First-principles data

## ScRhCuAl (F-43m), (110) surface, 6.5 Å film
hybrid DFT (HSE06) results
remark: doubtful: it includes the strain energy of another functional's geometry
surface energy: 1.44 J m-2

## CdVO$_{3}$ (Pnma), (100) surface, 21.4 Å thick
DFT (r2SCAN) results
surface energy: 0.78 J m-2